DFT results

Calculations on CH$_{3}$CH$_{2}$CH$_{3}$* dissociation to CH$_{3}$CH$_{2}$CH$_{2}$* + H* over the hexagonal MoSi$_{2}$(10$\bar{1}$1) surface with Si termination with optB88-vdW//rev-vdW-DF2 (remark: not checked against measurements) yield a reaction energy with each species adsorbed separately of -0.23 eV.

With rev-vdW-DF2, we obtain for CH$_{3}$CH(CH$_{2}$)NCHCNC(ads) → CH$_{3}$C(CH$_{2}$)NCHCNC(ads) + H(ads) on Ni-terminated δ-Ni$_{2}$Si(100) (axes b < a < c) (remark: not checked against measurements) a reaction energy with each species adsorbed separately of -0.17 eV.

Calculations on the reaction Cu(CH3CH(CH2)NC(CH3)NCH(CH3)CH3)* → Cu* + CH3CH(CH2)NC(CH3)NCH(CH3)CH3* on Al-terminated θ-CuAl2(001) with optB88-vdW//rev-vdW-DF2 (remark: this method puts whole depositions too far uphill; the surface itself rearranges) yield a reaction energy with each species adsorbed separately of -0.15 eV.

With RPBE//rev-vdW-DF2, we obtain for cleavage of hydrogen from surface-bound HN(CH$_{3}$)$_{2}$, with N(CH$_{3}$)$_{2}$ and H both staying adsorbed, on NiSi$_{2}$(111) terminated by silicon (remark: not checked against measurements) a reaction energy with each species adsorbed separately of -0.13 eV.

Calculations on the elementary step NBN* + * → BN* + N* on Ru(10$\bar{1}$5) with r2SCAN+rVV10//rev-vdW-DF2 (remark: not checked against measurements) yield a reaction energy with each species adsorbed separately of -0.72 eV.

Calculations on the reaction CO2* → CO* + O* on Mo(110) precovered with 7.1 CO per nm² (1.12 nm² cell) with r2SCAN+rVV10//rev-vdW-DF2 (remark: not checked against measurements) yield a reaction energy with each species adsorbed separately of -1.66 eV.

With optB88-vdW//rev-vdW-DF2, we obtain for the reaction AlH(Cp)* → Al(Cp)* + H* on Al/Sc-terminated Al3Sc(111) (remark: this method puts whole depositions too far uphill) a reaction energy with each species adsorbed separately of -0.08 eV.

Calculations on the reaction MoCl5 → MoCl4* + Cl* at a full inhibitor layer of butanethiol (bound by BuSH → C4H9S* + H*; 0.8 per nm²) on bare noncrystalline HfO$_{2}$ (1.19 nm² cell) with r2SCAN+rVV10 (remark: not checked against measurements; one patch of a glass that a learned potential made) yield a ΔE$_{rxn}$ (separated reactants → adsorbed products) of -3.10 eV.

With r2SCAN+rVV10//rev-vdW-DF2, we obtain for the reaction CHNH2* → CNH2* + H* on Si-terminated ZrSi2(021) (axes c < a < b) (remark: not checked against measurements) a reaction energy with each species adsorbed separately of 0.34 eV.

With optB88-vdW//rev-vdW-DF2, we obtain for Cl ligand loss on Al/Ir-terminated IrAl(110) (Al(CH$_{3}$CH(CH$_{2}$)CH$_{3}$)Cl$_{2}$* → Al(CH$_{3}$CH(CH$_{2}$)CH$_{3}$)Cl* + Cl*) (remark: this method puts whole depositions too far uphill) a reaction energy with each species adsorbed separately of 0.15 eV.

Calculations on the reaction [C2H3O2]* + HfCp(NMe2)3 → NMe2* + [C2H3O2]Hf(C5H5)(NMe2)2 (HfCp(NMe2)3 = (cyclopentadienyl)tris(dimethylamido)hafnium) at a full inhibitor layer of acetic acid (bound by AcOH + OH* → C2H3O2* + H2O; 3.4 per nm²) on a-SiO$_{2}$ slab with 4.1 surface OH per nm² (1.45 nm² cell) with HSE06-D3(BJ)//r2SCAN+rVV10 (remark: not checked against measurements; one patch of a glass that a learned potential made; the slab has a lower form) yield a ΔE$_{rxn}$ (separated reactants → adsorbed products) of -1.30 eV.

With rev-vdW-DF2, we obtain for bond scission in Ta(NH$_{3}$)F$_{4}$* to give TaF$_{4}$* and NH$_{3}$* on the N-terminated ε-TaN(10$\bar{1}$1) slab (remark: this method puts whole depositions too far uphill) a reaction energy with each species adsorbed separately of -0.57 eV.